Calculations on interstitial H near the interface of Si3N4 on the polar faces of Al0.25Ga0.75N (5.7 Å into the amorphous Si3N4 from interface 2, the N face, (000-1), of Al0.25Ga0.75N against Si3N4, bonded to 1 N at charge +1, bonded to 1 Si at charge -1) with HISS (remark: one site in one model; the defect moves or rebonds away from this site; its depth differs with its charge; the same calculation in HSE06 missed its lab check) yield a +1/-1 CTL relative to the Al0.25Ga0.75N VBM of 2.95 eV.